{"formula": "cubic double perovskite BiBa2SbO6", "case": "(001) biaxial strain, ε = +2.4%", "xc": "PET-OMat-S+D3(BJ) (machine-learned potential)", "E(ε) − E(0) [meV/atom]": 14.65, "⟨σ_∥⟩ (tension positive) [GPa]": 5.816}
{"formula": "hexagonal octalithium silicate", "sg": "P63cm", "case": "+1.5% [11-20]/[1-100] shear strain", "xc": "PET-OMAD-S+D3(BJ) (machine-learned potential)", "E(ε) − E(0) [meV/atom]": 0.347, "σ_shear [GPa]": 0.866}
{"formula": "rhombohedral ordered In0.5Ga0.5S", "sg": "R3m", "case": "(0001) biaxial strain, ε = -1%", "xc": "MACE-MPA-0+D3(BJ) (machine-learned potential)", "E(ε) − E(0) [meV/atom]": 1.727, "⟨σ_∥⟩ (tension positive) [GPa]": -1.186}
{"formula": "orthorhombic ordered Sn0.25Si0.75O2", "sg": "Immm", "case": "(001) biaxial strain, ε = -1%", "xc": "SevenNet-l3i5 (machine-learned potential)", "E(ε) − E(0) [meV/atom]": 4.282, "⟨σ_∥⟩ (tension positive) [GPa]": -7.682}
{"formula": "orthorhombic WGeSi", "sg": "Cmcm", "case": "(010) biaxial strain, ε = +1%", "xc": "PET-OMAD-S (machine-learned potential)", "E(ε) − E(0) [meV/atom]": 3.847, "⟨σ_∥⟩ (tension positive) [GPa]": 4.260}
{"formula": "monoclinic ordered Ge0.25Si0.75", "sg": "P2/m", "case": "(001) biaxial strain, ε = +0.8%", "xc": "PET-MAD-S 1.6 (machine-learned potential)", "E(ε) − E(0) [meV/atom]": 1.528, "⟨σ_∥⟩ (tension positive) [GPa]": 1.454}
{"formula": "monoclinic GeSi2", "sg": "C2/m", "case": "(001) biaxial strain, ε = +1.5%", "xc": "GFN1-xTB (tight binding)", "E(ε) − E(0) [meV/atom]": 4.333, "⟨σ_∥⟩ (tension positive) [GPa]": 1.995}
{"formula": "cubic yttrium(III) oxide", "sg": "Ia-3", "case": "(001) biaxial strain, ε = -1%", "xc": "PET-OMAD-S (machine-learned potential)", "E(ε) − E(0) [meV/atom]": 1.999, "⟨σ_∥⟩ (tension positive) [GPa]": -2.191}